DFT results

Ru_Mo with an adjacent S vacancy in freestanding single-layer 2H-MoS2 by HSE06 (remark: a hybrid suits the metal reservoir poorly; not checked against measurements) -> formation energy when neutral (from hcp Ru, bcc Mo and α-S) 4.04 eV
P substituting for Se beside an empty Se site in the other Se sublayer of an unsupported 2H-WSe2 monolayer by HSE06 (remark: a lower bound, as the guest's own compounds aren't counted; not checked against measurements) -> neutral formation energy, W-rich, with P from black P 2.34 eV, neutral formation energy, Se-rich, with P from black P 4.28 eV